{"formula": "TiAsTe", "sg": "Immm", "case": "holes", "xc": "r²SCAN + spin-orbit coupling", "remark": "The undoped crystal's own electrons and holes change the coefficient by 10 μV/K or more up to 10²¹ per cm³ at 300 K, up to 10²¹ at 600 K and up to 10²¹ at 900 K, and the second set's often at heavier doping and lower temperature too. Those values, of which some even have their sign reversed, hang on the overlap, and on giving electrons and holes the same relaxation time. r2SCAN can close a real gap. HSE06 gives these bands no gap", "S (900 K, doping 1e+18 cm⁻³) [μV/K]": -22, "S (900 K, doping 1e+19 cm⁻³) [μV/K]": -21, "S (900 K, doping 1e+20 cm⁻³) [μV/K]": -14, "S (900 K, doping 1e+21 cm⁻³) [μV/K]": 36}
{"formula": "trigonal BaIr2O6", "sg": "P-31m", "xc": "r²SCAN", "per cent change in a-axis length for a unit-cell volume change of 1 per cent": 0.12, "percent change in lattice parameter c per 1% change in volume": 0.75}
{"formula": "rhombohedral GeMnO6Ti2", "sg": "R3", "xc": "r²SCAN+U", "enthalpy of formation [eV atom⁻¹]": -2.56}
{"formula": "rhombohedral Mg4SSe3", "sg": "R3m", "xc": "r²SCAN+rVV10 and r²SCAN", "longitudinal e_max [C/m2]": 0.31, "maximum longitudinal piezoelectric strain coefficient [pC/N]": 5.6, "largest shear piezoelectric modulus d [pC/N]": 9.8, "absolute value of the hydrostatic piezoelectric charge coefficient [pC/N]": 0.1, "maximum longitudinal g coefficient [mV m/N]": 92.9, "largest electromechanical coupling k_t² [%]": 1.8}